DFT results

CsRb2ScF6 (Fm-3m) / MS0 (remark: doubtful: the cell and its end members may not have kept one structure) / energy of mixing from Cs3ScF6 and Rb3ScF6 in the Fm-3m structure 47.84 meV/atom
Cs2RbScF6 (Fm-3m) / DFT (LDA) (remark: doubtful: the cell and its end members may not have kept one structure) / energy of mixing from Cs3ScF6 and Rb3ScF6 in the Fm-3m structure -50.79 meV/atom